Computed values

Crystal	Space group	System	Theory	Remark	Result
La438 (La$_4$Ni$_3$O$_8$)	No. 139	Zn$_{\mathrm{Ni}}$ (site 1 of 2), 1 out of 6	HSE06	-	near-Fermi-level density of states (DOS, window half-width ≈ 0.4 eV) 0.051 states/eV per atom; spin polarisation near the Fermi level 52.81 %; net spin magnetisation per cell 4 Bohr magnetons; largest local magnetic moment (spin contribution) 0.979 Bohr magnetons
PtCu	No. 26	Au$_{\mathrm{Pt}}$ (next to 9 Cu and 3 Pt), 1 out of 12	r²SCAN+SOC	-	near-Fermi-level density of states (DOS, window half-width ≈ 0.4 eV) 0.640 states/eV per atom
Fe$_2$Pt$_5$Ni$_3$	No. 123	(101) surface, film 10.6 angstroms in thickness	HSE06	-	theoretical band gap 0.00 eV
AlB2-type molybdenum diboride	-	F$_{\mathrm{B}}$, 1 out of 16	HSE06	-	ΔE$_{sub}$ 1.91 eV
SnGe3	R3m	-	HISS	-	near-Fermi-level density of states (DOS, window half-width ≈ 0.4 eV) 0.033 states/eV per atom
ScAl2Si2	P-3m1	(0001) surface, 12.3 Å film	HSE12	doubtful	near-Fermi-level density of states (DOS, window half-width ≈ 0.2 eV) 0.330 states/eV per atom
Mg$_3$Ga$_{13}$	No. 38	Al$_{\mathrm{Ga}}$ (site 3 of 7), 1 out of 26	HSE06	-	ΔE$_{sub}$ 0.09 eV
Mg$_3$Y$_3$PdCuAl	No. 143	Al$_{\mathrm{Y}}$[0], 27-atom supercell	PBEsol	-	near-Fermi-level density of states (DOS, window half-width ≈ 0.4 eV) 0.674 states/eV per atom
Ta$_3$Nb$_8$	No. 12	V$_{\mathrm{Nb}}$[0] (next to 4 Nb and 4 Ta), 33-atom supercell	PBEsol	-	near-Fermi-level density of states (DOS, window half-width ≈ 0.4 eV) 1.311 states/eV per atom
Rh$_4$NiIn$_5$	No. 123	-	r2SCAN	-	mean atomic volume 16.2 Å^3/atom
chromium triiodide (CrI$_3$)	No. 162	H$_{\mathrm{i}}$[0], 24-atom supercell	LDA	-	net spin magnetisation per cell 19 Bohr magnetons; largest local magnetic moment (spin contribution) 2.962 Bohr magnetons
Pt$_2$AuGa$_2$	No. 127	(100) surface, film 7.4 angstroms in thickness	r²SCAN+D3(BJ)-ATM	-	theoretical band gap 0.00 eV
RbPt$_2$S$_3$	No. 166	Co$_{\mathrm{Pt}}$ (6-fold site), 1 out of 8	MS1	-	theoretical largest energy gap near the Fermi level 1.038 eV; theoretical energy gap between occupied and unoccupied states 0.000 eV
WHg$_2$TlF$_6$	No. 71	-	TM	-	near-Fermi-level density of states (DOS, window half-width ≈ 0.4 eV) 0.826 states/eV per atom
ordered KNaSe$_{0.5}$Te$_{0.5}$	No. 99	As$_{\mathrm{Te}}$, 1 out of 8	HSE06	-	theoretical energy gap between occupied and unoccupied states 1.096 eV; net spin magnetisation per cell 1 Bohr magnetons; largest local magnetic moment (spin contribution) 0.335 Bohr magnetons
TiAl3-type TaPd$_3$	-	Rh$_{\mathrm{Ta}}$, 1 out of 9	r²SCAN+SOC	-	near-Fermi-level density of states (DOS, window half-width ≈ 0.4 eV) 0.448 states/eV per atom
Nb$_4$AlC$_2$P	No. 187	-	BEEF-vdW	-	near-Fermi-level density of states (DOS, window half-width ≈ 0.2 eV) 0.394 states/eV per atom
Ti2Ag3	P4/nmm	(110) surface, 7.1 Å film	r2SCAN	-	mean nearest-neighbour distance 2.747 angstrom; slab thickness between the outermost nuclei 4.897 angstrom; min. internuclear distance 2.686 angstrom
Si$_2$Te	-	V$_{\mathrm{Si}}$[0] (next to 2 Si and 2 Te) in a sheet, Si-rich limit, 24-atom supercell	WC	doubtful: it includes the strain energy of another functional's geometry	ΔE$_f$ 0.79 eV
ordered CdS$_{0.2}$Te$_{0.8}$	No. 160	-	LDA	doubtful: it includes the strain energy of another functional's geometry	formation energy per atom -0.39 eV per atom
TaWMo$_2$	No. 71	(010) surface, film 11.2 angstroms in thickness	HSE06	-	theoretical band gap 0.00 eV
SrV$_2$MoO$_8$	No. 12	-	SevenNet-0 (machine-learned potential)	-	mean atomic volume 15.8 Å^3/atom
ScNiP	No. 62	(010) surface, film 3.7 angstroms in thickness	AM05	-	near-Fermi-level density of states (DOS, window half-width ≈ 0.2 eV) 0.610 states/eV per atom
PdAu$_6$	No. 123	Hg$_{\mathrm{Au}}$ (10-fold site), 1 out of 24	r²SCAN+SOC	-	near-Fermi-level density of states (DOS, window half-width ≈ 0.4 eV) 0.292 states/eV per atom
Ag3AsO4	P-43n	Al substituting for Ag, 8.33% Al	optB88-vdW	-	near-Fermi-level density of states (DOS, window half-width ≈ 0.4 eV) 0.059 states/eV per atom
LaCoNiAs2	I-4m2	(100) surface, 6.1 Å film	SevenNet-0 (machine-learned potential)	-	γ$_{surf}$ 1.00 J m-2
LaRh$_2$	No. 194	(10-10) surface, film 13.9 angstroms in thickness	HSE06	doubtful: it includes the strain energy of another functional's geometry	γ$_{surf}$ 1.44 J m-2
AuCu	No. 141	(101) surface, film 10.3 angstroms in thickness	PBEsol	-	near-Fermi-level density of states (DOS, window half-width ≈ 0.2 eV) 0.305 states/eV per atom
Mg$_2$MnI$_6$	-	V$_{\mathrm{Mg}}$[0] in a sheet, 36-atom supercell	vdW-DF-C09	-	net spin magnetisation per cell 18 Bohr magnetons; largest local magnetic moment (spin contribution) 4.401 Bohr magnetons
Nb$_2$V$_5$Mo$_5$	No. 12	Mo$_{\mathrm{Nb}}$[0], 36-atom supercell	r2SCAN	-	mean outward relaxation of the nearest neighbours around the defect -0.020 angstrom; maximum change in position of a host atom 0.045 angstrom
YbHg$_2$	No. 191	(10-11) surface, film 10.6 angstroms in thickness	PET-OMat-S (machine-learned potential)	-	γ$_{surf}$ 0.68 J m-2
Mo12PtGe3	Pmmm	neutral Mo vacancy (site 3 of 5), 32-atom cell	r2SCAN	-	mean outward relaxation of the nearest neighbours around the defect -0.025 angstrom; maximum change in position of a host atom 0.137 angstrom